Simulation summary

| compound | symmetry | functional | remark | result | experiment |
|---|---|---|---|---|---|
| monoclinic SrCeH<sub>5</sub> | Cc | r2SCAN | - | calculated minimum direct energy gap 0.14 eV | - |
| CsSmMnSe3 | Cmcm | HSE06 | 4f levels left out | calculated minimum direct energy gap 2.93 eV | - |
| orthorhombic Sb<sub>4</sub>S<sub>5</sub>Cl<sub>2</sub> | Pnma | HSE06 | - | calculated minimum direct energy gap 2.40 eV | - |
| stillwellite-type SrBPO<sub>5</sub> | - | HSE06 | - | calculated minimum direct energy gap 7.42 eV; density 3.73 g/cm³; signed distance to the hull of all other phases (positive above) -22 meV per atom | density = 3.699 g/cm³ (trigonal, X-ray density) |
| tetragonal CaMn<sub>2</sub>F<sub>6</sub> | P4<sub>2</sub>/mnm | r2SCAN+U | - | calculated minimum direct energy gap 4.34 eV | - |
| orthorhombic Li<sub>2</sub>SiS<sub>3</sub> | Cmc2<sub>1</sub> | HSE06 | - | calculated minimum direct energy gap 4.35 eV | - |
| tetragonal Ag<sub>2</sub>CdGeTe<sub>4</sub> | I-4 | HSE06 | - | calculated minimum direct energy gap 0.79 eV | - |
| Si2BP | I-42d | HSE06 | - | calculated minimum direct energy gap 0.95 eV | - |
| rhombohedral MgSb<sub>2</sub>Te<sub>4</sub> | R-3m | HSE06 | - | calculated minimum direct energy gap 0.77 eV; calculated band gap with SOC 0.46 eV | - |
| orthorhombic SrH<sub>2</sub>Cl<sub>4</sub> | Fdd2 | HSE06 | - | calculated minimum direct energy gap 7.01 eV | - |
| trigonal Na<sub>3</sub>BrCl<sub>2</sub> | P-3m1 | HSE06 | - | calculated minimum direct energy gap 5.53 eV | - |
| tetragonal SiAs<sub>4</sub>Se<sub>8</sub> | P-4 | HSE06 | - | calculated minimum direct energy gap 2.02 eV | - |
| orthorhombic BiNb<sub>2</sub>O<sub>6</sub>F | Imma | HSE06 | - | calculated minimum direct energy gap 3.58 eV; calculated band gap with SOC 3.15 eV | - |
| CaBeO2 | P3121 | HSE06 | - | calculated minimum direct energy gap 7.08 eV | - |
| HgCd4S5 | R3m | HSE06 | - | calculated minimum direct energy gap 1.51 eV; calculated band gap with SOC 1.50 eV | - |
| tetragonal Ba<sub>3</sub>Hf<sub>2</sub>O<sub>7</sub> | I4/mmm | SCAN | - | calculated minimum direct energy gap 4.16 eV; calculated band gap with SOC 4.02 eV | - |
| monoclinic SiTeS | C2/m | HSE06 | - | calculated minimum direct energy gap 2.42 eV | - |
| orthorhombic Sr<sub>2</sub>Mn<sub>2</sub>O<sub>5</sub> | Pbam | HSE06 | - | calculated minimum direct energy gap 3.15 eV | - |
| hexagonal Y<sub>3</sub>NiAlTe<sub>7</sub> | P6<sub>3</sub> | HSE06 | - | calculated minimum direct energy gap 1.52 eV | - |
| Suzuki-type Li<sub>6</sub>MgBr<sub>8</sub> | - | HSE06 | - | calculated minimum direct energy gap 6.01 eV; calculated band gap with SOC 5.82 eV | - |
| rock-salt LiCl | Fm-3m | HSE06 | - | calculated minimum direct energy gap 7.90 eV | band gap = 9.5 eV (approximate, exciton absorption not clearly separated, optical absorption) |
| Ruddlesden–Popper Cs<sub>2</sub>PbBr<sub>4</sub> | - | HSE06 | - | calculated minimum direct energy gap 2.75 eV | - |
| cubic PbF<sub>2</sub> | - | HSE06 | - | calculated minimum direct energy gap 5.86 eV; calculated band gap with SOC 5.34 eV | band gap = 5.0 eV (cubic) |
| orthorhombic (SeOF<sub>3</sub>)(PF<sub>6</sub>) | Pnma | HSE06 | - | calculated minimum direct energy gap 4.29 eV | - |
| cryolite-type Na<sub>3</sub>ScCl<sub>6</sub> | - | HSE06 | - | calculated minimum direct energy gap 5.66 eV | - |
| tetragonal InAsO<sub>4</sub> | I4<sub>1</sub>/a | HSE06 | - | calculated minimum direct energy gap 3.45 eV | - |
| monoclinic CuP<sub>2</sub> | P2<sub>1</sub>/c | HSE06 | - | calculated minimum direct energy gap 1.55 eV | - |
| SbAsS3 | Pnma | HSE06 | - | calculated minimum direct energy gap 1.33 eV | - |
| Ba2MnO3 | C2/c | HSE06 | - | calculated minimum direct energy gap 3.53 eV; density 5.88 g/cm³; signed distance to the hull of all other phases (positive above) -11 meV per atom | - |
| SbS2 | P21 | HSE06 | - | calculated minimum direct energy gap 1.81 eV | - |
| tetragonal CuGa<sub>3</sub>As<sub>2</sub>Te<sub>2</sub> | P-4m2 | HSE06 | - | calculated minimum direct energy gap 0.93 eV | - |
| double perovskite K<sub>2</sub>LiInF<sub>6</sub> | - | HSE06 | - | calculated minimum direct energy gap 7.87 eV; calculated band gap with SOC 7.86 eV | - |